a free-standing (110) film of 8 cation layers cut from polar orthorhombic (Pca21) HfO2, polar axis c, with 3 × (O added as a peroxide) on each face per 36 Å² cell / r²SCAN+rVV10 (remark: not checked against measurements) / mean cation–O bond length for 3-coordinate O on the higher-vacuum-level side 2.06 Å / average Bader charge of 3-fold cation-coordinated oxygen at the higher-vacuum-level surface -1.29 e / mean bond length of peroxide O bound to 1 cation (at the face with the higher vacuum level) 1.97 Å / mean Bader charge of peroxide O bound to 1 cation (at the face with the higher vacuum level) -0.61 e / mean bond length of peroxide O bound to 2 cations (at the face with the higher vacuum level) 2.17 Å / mean Bader charge of peroxide O bound to 2 cations (at the face with the higher vacuum level) -0.64 e
Pca2_1 ZrO2 (111) slab in vacuum (5 cation layers), polar axis c, with 3 H2O taken up on each face per 46 Å² cell / r²SCAN+rVV10 (remark: not checked against measurements) / average metal–oxygen bond distance for O bonded to 3 cations at the positively poled surface 2.13 Å / mean net Bader charge of O coordinated to 3 metal atoms at the positive polar face -1.33 e / average metal–oxygen bond distance for O bonded to 4 cations at the positively poled surface 2.21 Å / mean net Bader charge of O coordinated to 4 metal atoms at the positive polar face -1.35 e / ⟨d(M–OH)⟩ for OH bound to 1 cation on the P+ face 2.10 Å / mean Bader charge of OH ligands bound to 1 cation on the face at the positive end of the polarization -0.69 e
vacuum-separated Hf0.5Zr0.5O2 (111) slab containing 8 cation layers and constructed from the monoclinic structure (space group P21/c), Hf and Zr in alternate planes, with 4 × (O replaced by 2 F) on each face per 49 Å² cell / r²SCAN+rVV10 (remark: not checked against measurements) / average bond length of 3-fold coordinated O at the surface with the lower vacuum level 2.06 Å / average Bader charge QB of oxygen with 3 neighbouring cations at the face where the vacuum level is lower -1.27 e / average bond length of 4-fold coordinated O at the surface with the lower vacuum level 2.22 Å / average Bader charge QB of oxygen with 4 neighbouring cations at the face where the vacuum level is lower -1.35 e